Simulation summary

The reaction [C6H13S]* + Mo(CO)6 → [C6H13S]Mo(CO)5* + CO at a full inhibitor layer of hexanethiol (bound by HexSH → C6H13S* + ½ H2; 5.6 per nm²) on bare TiN(100) (1.78 nm² cell, gas at 10 Pa) was studied in transition-state theory on rev-vdW-DF2//r2SCAN+rVV10 (remark: not checked against measurements; from a constrained structure, not a true saddle; with estimated vibrations), where its decadic logarithm of the reaction probability per incident molecule at 250 °C equals -63.3.